| compound | space group | system | measured | functional | ionization potential [eV] |
|---|---|---|---|---|---|
| BeMgTe2 | #122 | (102) face | - | r²SCAN | 5.8 |
| barium metatantalate | #26 | (010) face | - | r²SCAN | 6.2 |
| MoLiRb2Cl6 | #225 | (111) face | - | r2SCAN+U+rVV10 | 5.7 |
| NaTi(CO3)(PO4) | P21 | (001) surface | - | r2SCAN+rVV10 | 7.8 |
| B1 sodium hydride | - | (100) face | - | r²SCAN | 4.4 |
| C8O4Se2 | #58 | (101) face | - | r2SCAN+rVV10 | 6.0 |
| Hf2CuNaSe5 | #63 | (010) face | - | r2SCAN+rVV10 | 4.1 |
| K2BrCl | R-3m | (10-14) surface | - | r2SCAN+rVV10 | 6.2 |
| monoclinic GaTe | C2/m | (20-1) surface | GaTe (C2/m): ionisation energy 4.95 eV | r2SCAN+rVV10 | 5.2 |
| Hg2CuBSe4 | #121 | (102) face | - | r2SCAN+rVV10 | 5.2 |
| C4S6 | #14 | (100) face | - | r2SCAN+rVV10 | 5.8 |
| monoclinic fergusonite lutetium niobate | - | (010) face | - | r²SCAN | 7.9 |
| monoclinic sodium antimony disulfide | - | (010) face | - | r²SCAN | 4.7 |
| Zn5Se4S | R3m | (11-20) surface | - | r2SCAN+rVV10 | 6.0 |
| silicon monosulfide | #36 | (010) face | - | r2SCAN+rVV10 | 5.2 |
| zabuyelite (lithium carbonate) | #15 | (001) face | - | r²SCAN | 6.4 |
| Na3GeTe3 | C2/c | (010) surface | - | r2SCAN+rVV10 | 4.1 |
| CsCu2VSe4 | Ama2 | (010) surface | - | r²SCAN | 4.0 |
| α-MgLiP | - | (110) face | - | r2SCAN+rVV10 | 4.8 |
| Bi2MgO5 | Pbca | (010) surface | - | r²SCAN | 4.8 |
| Cs3TeF | #221 | (110) face | - | r2SCAN+rVV10 | 2.3 |
| NiTaNa2Se4 | #15 | (001) face | - | r2SCAN+rVV10 | 4.2 |
| PdZnF6 | #148 | (01-12) face | - | r²SCAN | 9.5 |
| 2H-CoCuO2 | - | (10-10) face, spin-unpolarized | - | GGA-PBEsol | 4.9 |
| sodium bismuth sulfide | #166 | (10-14) face | - | r2SCAN+rVV10 | 5.0 |
| Ag2MgSiSe4 | Pc | (010) surface | - | r2SCAN+rVV10 | 5.9 |
| Ba4H6O | P42/nmc | (201) surface | - | r²SCAN | 4.5 |
| NaTaO3 | Pnma | (011) surface | - | r²SCAN | 6.0 |
| SnHgCu2Se2S2 | #5 | (100) face | - | r²SCAN | 5.0 |
| Mn2BaSi2O7 | #15 | (110) face | - | r2SCAN+U | 5.0 |
| Mg2TeO5 | #63 | (110) face | - | r2SCAN+rVV10 | 7.1 |
| PbSr3Cl8 | #139 | (112) face | - | r²SCAN | 7.5 |